Calculated properties

* hydroxylated wurtzite ZnO(0001) (5.6 bridging OH/nm²), surface O atom (bonded to H and Zn, and to Ga of the adsorbate; 0.6 Å above the adsorbate-free surface's top heavy atom) beside the adsorbed product of the step O-Ga(NMe2)2* + H2O → O-Ga(NMe2)(OH)* + HNMe2 (earlier: Ga(NMe2)3 monomer binds at O-H and loses NMe2 as HNMe2), at a coverage of 0.92/nm²: r2SCAN ΔSCF on r2SCAN+rVV10 geometries (remark: its lab check passed, but had no case like this; the slab has an unscreened polarization field; the product may have lower forms) O 1s final-state shift vs. the substrate line 1.37 eV